Computed values

Crystal; Symmetry; Theory; Volume [Å³/atom]
Ge12Si17P3; P1; r²SCAN; 21